First-principles data

Compound	System	Theory	Remark	Shear DW width (FK model) [nm]
MoSSe (S-Mo-Se upward) sliding atop MoSSe (Se-Mo-S upward) from AbA BcB to AbA CaC stacking	strain: -4% biaxial, stacking order: bottom → top, anions: uppercase	optB86b-vdW	the same calculation in r2SCAN+rVV10 missed its lab check; sensitive to the choice of valence shells	4.44